{"compound": "NaFe₂OF₅", "space_group": "Imm2", "method": "r2SCAN+U", "largest altermagnetic splitting [eV]": 0.44, "lead of the best altermagnetic order over the best other [meV per magnetic atom]": 36.8}
{"compound": "Sr₃Zn₂Ge₂", "space_group": "Immm", "method": "r²SCAN", "formation energy [eV per atom]": -0.5}
{"compound": "Pb₃WO₆", "space_group": "P1", "method": "r²SCAN", "density [g/cm³]": 9.38, "cohesive energy [eV/atom]": 5.04}
{"compound": "CoPdF₄", "space_group": "P2₁/c", "method": "r2SCAN+U", "volume [Å³ per atom]": 13}
{"compound": "K₂CuAlP₂", "space_group": "P4₂/m", "method": "HSE", "volume [Å³ per atom]": 25}
{"compound": "RuSiP₃", "space_group": "P-1", "method": "r²SCAN", "net magnetic moment [μB per atom]": 0.0}
{"compound": "CaMgPH", "space_group": "P4/nmm", "method": "GGA-PBE", "formation energy [eV per atom]": -0.8}
{"compound": "YbSb₂O₄Cl", "space_group": "P2₁/c", "method": "r²SCAN", "net magnetic moment [μB per atom]": 0.0}